Simulation summary

Within DFT-PBEsol, the (110) surface of rock-salt YN (Fm-3m) (6.9 Å film) is found to have an E_surf of 2.2 J/m^2.